First-principles data

Crystal; System; Method; Remark; Result
CH3C(CH3)C(CH3)CH3/Ru(10-11); -; rev-vdW-DF2; this method missed its lab check; "binding energy to the surface (negative if bound) -1.48 eV; reaction energy of formation from gaseous CH4 and gaseous H2 3.00 eV"
an isolated pair of neutral He and Co atoms; lowest electronic state found, relative to the separate atoms; scalar-relativistic LDA; not checked against measurements; "interaction potential at an internuclear distance of 0.6 Å 65.56 eV; interaction potential at an internuclear distance of 0.7 Å 37.82 eV; interaction potential at an internuclear distance of 0.8 Å 21.73 eV; interaction potential at an internuclear distance of 0.9 Å 12.21 eV; interaction potential at an internuclear distance of 1 Å 6.642 eV; interaction potential at an internuclear distance of 1.1 Å 3.483 eV"